Compound & Symmetry & System & Functional & Result \\
\hline
NbOsBi & No. 216 & on the lattice of NbOsSb & r2SCAN & mean distance to the nearest neighbour 2.685 Å; mean distance from the Bi site to its 4 nearest neighbours 2.685 Å \\
Zr$_{2}$Ti$_{2}$CoIrSi$_{4}$ & No. 21 & - & PBEsol+DMFT & largest lasting moment of a d shell in the paramagnet 0.392 μB; largest instantaneous moment of a d shell 1.628 μB; mass enhancement of the quasiparticles 1.287 \\